LAK run on Ni2SnBi (#187), 1/1 superlattice (remark: doubtful: it includes the strain energy of another functional's geometry) finished: enthalpy of formation = 0.12 eV atom⁻¹